Computed values

trigonal Al2CS in No. 164, element: C
functional: r2SCAN-L
average ¹³C isotropic magnetic shielding: 137.7 ppm
spread of ¹³C NMR shieldings across sites: 0 ppm

trigonal CoC6N6H3 (cobalticyanic acid) in No. 162
functional: r2SCAN-L
average ¹³C isotropic magnetic shielding: 37.7 ppm
spread of ¹³C NMR shieldings across sites: 0 ppm